- CoRu$_{2}$S$_{6}$ (space group P2$_{1}$/c): r2SCAN+rVV10 average volume per atom 15 Å^3/atom
- Y2Mn2CoGa (space group C2/m): r2SCAN average volume per atom 18 Å^3/atom
- V$_{4}$MnFe$_{2}$ (space group I4/mmm): r2SCAN average volume per atom 13 Å^3/atom
- BiPaS$_{4}$ (space group Pmc2$_{1}$): HSE06 with spin-orbit coupling calculated band gap 1.1 eV
- YTiN (space group P6$_{3}$/mmc): r2SCAN average volume per atom 16 Å^3/atom
- CrB-type ScGa: r2SCAN, harmonic min. optical phonon freq. at Γ (DFT-r2SCAN, neg. if imag.) 111 1/cm, largest vibrational wavenumber at the Brillouin-zone centre (r2SCAN, LO shift omitted) 241 1/cm, lowest wavenumber of the cell-doubling phonons calculated with r2SCAN (negative if imaginary) 67 1/cm, r²SCAN minimum phonon frequency (negative if imaginary, otherwise set to 0) 0 1/cm, max. phonon freq. (r2SCAN) 246 1/cm, average phonon frequency (r2SCAN) 167 1/cm
- CrTiTaS$_{2}$ (space group I4mm): r2SCAN net spin moment 0.0 μ_B/atom
- tin(IV) fluoride (space group I4/mmm), reaction: cathode_Li: the RPA on a reaction (on r2SCAN's orbitals) V$_{avg}$ (RPA, vs. Li, lower cutoff 1.5 V) 3.15 V
- TaCo$_{2}$As$_{3}$ (space group P$\bar{6}$m2): r2SCAN+rVV10 average volume per atom 15 Å^3/atom
- ScNbV$_{4}$In$_{2}$ (space group P4/mmm): r2SCAN net spin moment 0.0 μ_B/atom
- cesium tetrabromomanganate(II) (space group P4$_{2}$/nnm): r2SCAN net spin moment 0.0 μ_B/atom
- BaZrNbSe$_{5}$ (space group P$\bar{6}$): r2SCAN net spin moment 0.1 μ_B/atom